DFT results

compound	space group	method	result
Y8P3NSe3	R-3m	r2SCAN	4d-projected electron count per Y site in the occupied bands 1.9; occupied Y 4d band centre relative to EF -2.94 eV; 3p-projected electron count per P site in the occupied bands 3.9; occupied P 3p band centre relative to EF -3.31 eV; 2p-projected electron count per N site in the occupied bands 4.2; occupied N 2p band centre relative to EF -3.69 eV
calcium aluminum silicide CaAl₂Si₂	P6₃/mmc, No. 194	r2SCAN	3p-projected electron count per Al site in the occupied bands 2.0; occupied Al 3p band centre relative to EF -4.56 eV; 3p-projected electron count per Si site in the occupied bands 3.5; occupied Si 3p band centre relative to EF -2.84 eV
cesium potassium indium fluoride CsK₂In₃F₁₂	R3̄m, No. 166	r2SCAN	5p-projected electron count per Cs site in the occupied bands 5.9; occupied Cs 5p band centre relative to the VBM -3.84 eV; 3p-projected electron count per K site in the occupied bands 6.0; occupied K 3p band centre relative to the VBM -9.70 eV; 5s-projected electron count per In site in the occupied bands 0.4; occupied In 5s band centre relative to the VBM -4.09 eV
La-Ni-Pt-Sn compound La₂NiPt₃Sn₄	P4̄m2, No. 115	r2SCAN	5d-projected electron count per La site in the occupied bands 2.1; occupied La 5d band centre relative to EF -2.41 eV; 4f-projected electron count per La site in the occupied bands 0.2; occupied La 4f band centre relative to EF -1.79 eV; 3d-projected electron count per Ni site in the occupied bands 8.9; occupied Ni 3d band centre relative to EF -1.48 eV
C₂₇H₂₇NO₄	P1, No. 1	r2SCAN+rVV10	2p-projected electron count per C site in the occupied bands 2.8; occupied C 2p band centre relative to the VBM -4.43 eV; 1s-projected electron count per H site in the occupied bands 0.7; occupied H 1s band centre relative to the VBM -5.27 eV; 2p-projected electron count per O site in the occupied bands 4.6; occupied O 2p band centre relative to the VBM -3.68 eV
SrTcMnP2	I-4m2	r2SCAN	4d-projected electron count per Tc site in the occupied bands 6.4; occupied Tc 4d band centre relative to EF -2.84 eV; 3d-projected electron count per Mn site in the occupied bands 5.8; occupied Mn 3d band centre relative to EF -3.01 eV; 3p-projected electron count per P site in the occupied bands 4.0; occupied P 3p band centre relative to EF -4.21 eV
Tl2BaThBr8	Pmmm	r2SCAN+rVV10	5f-projected electron count per Th site in the occupied bands 0.6; occupied Th 5f band centre relative to the VBM -1.73 eV; 4p-projected electron count per Br site in the occupied bands 5.4; occupied Br 4p band centre relative to the VBM -1.92 eV
Ti-Cu-Sn compound TiCuSn	I4/mmm, No. 139	r2SCAN	5p-projected electron count per Sn site in the occupied bands 3.2; occupied Sn 5p band centre relative to EF -3.10 eV
Sc₅As₂P₂	Cmce, No. 64	r2SCAN	3p-projected electron count per P site in the occupied bands 4.0; occupied P 3p band centre relative to EF -3.89 eV
yttrium hafnium oxide Y₂HfO₅	C2/c, No. 15	r2SCAN	4d-projected electron count per Y site in the occupied bands 1.2; occupied Y 4d band centre relative to the VBM -2.11 eV; 5d-projected electron count per Hf site in the occupied bands 1.7; occupied Hf 5d band centre relative to the VBM -2.65 eV; 2p-projected electron count per O site in the occupied bands 4.9; occupied O 2p band centre relative to the VBM -1.60 eV
Ca-Co-Ir compound Ca₂CoIr	R3m, No. 160	r2SCAN+rVV10	3d-projected electron count per Co site in the occupied bands 7.8; occupied Co 3d band centre relative to EF -2.61 eV; 5d-projected electron count per Ir site in the occupied bands 8.4; occupied Ir 5d band centre relative to EF -2.89 eV
potassium gallium antimonide KGaSb₄	Pnma, No. 62	r2SCAN+rVV10	3p-projected electron count per K site in the occupied bands 6.0; occupied K 3p band centre relative to the VBM -14.76 eV; 4s-projected electron count per Ga site in the occupied bands 1.2; occupied Ga 4s band centre relative to the VBM -6.65 eV; 4p-projected electron count per Ga site in the occupied bands 2.1; 5s-projected electron count per Sb site in the occupied bands 1.7